{"compound": "FeCl3(OH)²⁻ (aq)", "system": "tetrahedral, quintet", "method": "B3LYP-D4/C-PCM with no outer waters", "O–H bond length for the most positively charged H [Å]": 0.969, "vibrational zero-point energy [kJ mol⁻¹]": 37.0, "co-ordination number of the iron centre": 4}